Simulation summary

V2B3 (Cmcm), no grain boundaries, completely diffuse surface scattering, orientation average by r2SCAN + a Boltzmann size-effect model (remark: not checked against measurements; its bulk resistivity comes from a calculation that missed its lab check) → resistivity at 295 K for a film thickness of 5 nm 23.8 μΩ-cm, resistivity at 295 K for a film thickness of 10 nm 18.5 μΩ-cm, resistivity at 295 K for a film thickness of 20 nm 15.8 μΩ-cm, resistivity at 295 K for a film thickness of 50 nm 14.2 μΩ-cm
the gas-phase dissociation SbCl2(OMe)⁻ → SbCl2 + OCH3⁻ by ωB97M-V//ωB97X-D3(BJ) (remark: not checked against measurements) → E_diss at 0 K 3.07 eV
α-cristobalite SiO2(101) with 4.9 ≡Si-OH per nm² (one OH per surface Si bearing it), etch step (*O)3Si(OH) + H2O(g) + H2O(g) → (*O)2Si(OH)2 + *OH + H2O(g) (H2O breaking the Si-O back bond, with a second H2O as the proton's relay), A = 1.63 nm² per surface cell by transition-state theory on ωB97M-V//r2SCAN+rVV10 (remark: r2SCAN+rVV10 missed its lab check on barriers; a higher saddle may lie on the way; the products lie above the transition state) → log10 k_ads→TS (s⁻¹) at 25 °C, adsorbed state as reactant -16.2, log10 k_ads→TS (s⁻¹) at 250 °C, adsorbed state as reactant -4.0, log10 k_ads→TS (s⁻¹) at 600 °C, adsorbed state as reactant 2.4
aqueous-phase Si–N bond scission by F⁻/NH4⁺ in the SiN_x model cluster Si(NH2)3-N(SiH3)2, reactants plus 3 explicit H2O, preformed etchant complex conc. 1 M, associative mechanism by ωB97M-V/SMD//B3LYP-D4 (remark: this method missed its lab check) → electronic energy of the adduct (third intermediate) referenced to the infinitely separated reactants -100.4 kJ mol⁻¹, electronic energy of the fourth transition state (Si–N bond breaking) with respect to the isolated reactants -21.5 kJ mol⁻¹, electronic energy of the post-reaction complex with respect to the separated reactants -102.3 kJ mol⁻¹
Rh(110) with one top-layer Rh atom replaced by Al by r2SCAN+rVV10 on rescaled rev-vdW-DF2 geometries (remark: the same calculation in rev-vdW-DF2 missed its lab check on pure metals; reference state: run without spin, though it may be magnetic) → energy of the impurity at this site relative to the same kind of site 5.2 Å deep (negative means more stable here) -0.46 eV
isolated ZnO(11-20) slab of 8 cation planes built from the P6_3mc wurtzite phase, bare surfaces by LDA on r2SCAN+rVV10 geometries (remark: not checked against measurements) → specific surface energy (mean of both faces) 1.22 J/m², total energy minus that of bulk wurtzite (B4, P63mc) 277.0 meV per cation, absolute vacuum-level difference between the two surfaces 0.01 eV
gaseous GeHCl2, name: dichlorogermyl radical by PBE0-D3(BJ)//ωB97X-D3(BJ) (remark: not checked against measurements) → vertical ionization potential 9.27 eV, adiabatic ionisation potential (AIP) 8.22 eV, vertical electron affinity EA_v 2.06 eV, electron affinity E(optimized neutral) − E(optimized anion) 2.92 eV, anion vertical detachment energy 3.49 eV
bare W(110) surface, tetrakis(dimethylamido)molybdenum adsorbed on a full inhibitor layer of (dimethylamino)trimethylsilane (bound by SiMe3(NMe2) → SiC5H14N* + ½ H2; 2.0 per nm²), slab cell with a surface area of 1.48 nm² by rev-vdW-DF2//r2SCAN+rVV10 (remark: not checked against measurements) → E_ads of the molecule (negative = bound) -0.53 eV
glassy Si2N2O, reaction Si-O + H2O → Si-OH + H-O of one molecule with one Si-O bond, one site picked for a low-lying TS, d(Si–O) = 1.63 Å, ∠Si–O–Si = 122°, attacked Si bound to 3 O + 1 N, leaving O to 2 Si by PBE0-D3(BJ) on r2SCAN+rVV10 geometries (remark: a learned potential made the glass) → calculated Eg(Γ) before the molecule arrives 5.91 eV, calculated Γ-point electronic gap of the cell in the initial state (molecule in place, not yet reacted) 5.90 eV
In-Zn-O in the amorphous phase (In:Zn at. ratio 2:1), In atom (bonded to 5 O and 1 H; to 5 O without the defect; 2.10 Å from the defect) at interstitial H (charge -1; as H on metal; nearest metals Zn at 1.6 Å, In at 2.1 Å, In at 3.1 Å, In at 3.6 Å and Zn at 3.6 Å) by r2SCAN (remark: not checked against measurements; a learned potential made the glass; usually not the lowest form at this charge; without the cell's charged background, about 0.2 eV higher per unit of positive charge; with the core hole its sign may differ) → initial-state In 1s binding energy relative to the average for indium in the defect-free film -0.03 eV, initial-state ΔBE(In 1s) vs. the same atom without the defect 0.02 eV
gas-phase dissociative electron attachment e⁻ + RuCpH(CO) → RuCp(CO)⁻ + H by ωB97M-V//ωB97X-D3(BJ) (remark: not checked against measurements) → thermochemical onset at 0 K 1.89 eV
vacuum-separated ZrO2 (111) slab containing 5 cation planes and constructed from the non-centrosymmetric orthorhombic structure (space group Pca2_1), polar axis: c, biaxial strain: -1.5%, adsorbates per 44 Å² cell: 1 OH⁻ (positive face) + 1 H⁺ (negative face) by r2SCAN+rVV10 (remark: not checked against measurements) → specific surface energy (mean of both faces, relative to the equally strained crystal and free H2O at 0 K) 1.08 J/m², energy relative to the bulk monoclinic (P21/c) phase without strain and free H2O at 0 K 353.3 meV per cation, total energy of the uncleaved crystal at matching strain relative to that of undeformed monoclinic bulk (space group P21/c) 53.5 meV per cation, E_ads per charge pair put on the faces of the bare film by taking up H2O (negative if favourable) -2.550 eV